| compound | space group | case | functional | remark | theoretical bandgap [eV] | experimental value |
|---|---|---|---|---|---|---|
| CrMoNb6 | #139 | (100) surface, 4.5 Å thick film | HSE06 | - | 0.00 | - |
| Cu3FeZr4 | #123 | - | HSE06 | - | 0.00 | - |
| rubidium tetrachlorochromate(II) (Rb2CrCl4) | #139 | - | HSE12s | doubtful | 1.81 | - |
| Pb2Pt | #140 | - | rev-vdW-DF2 | - | 0.00 | - |
| Sc2VC2 | C2/c | (010) surface, 14.5 Å film | HSE06 | - | 0.00 | - |
| Cs4H2FBr | Pmmm | - | LDA | - | 2.33 | - |
| YScO3 | Pmn21 | - | HSE06 | - | 3.74 | YScO3 (phase not stated): band gap = 5.8 eV (film, co-sputtered on Ge) |
| Ag6La5Sr | #65 | (010) surface, 8.0 Å thick film | PBEsol | - | 0.00 | - |
| Mg3Te4Zn | #8 | - | PBEsol | - | 1.63 | - |
| HfInIr | #189 | (10-10) surface, 8.8 Å thick film | r2SCAN | - | 0.00 | - |
| Ni3Rh2 | - | thin film exposing the (0001) face, thickness ≈ 10 Å, indexed as {111} in the underlying cubic cell, Co substituted for the outermost Ni | LDA | - | 0.00 | - |
| PPd2 | #225 | (311) surface, 8.5 Å thick film | r2SCAN | - | 0.00 | - |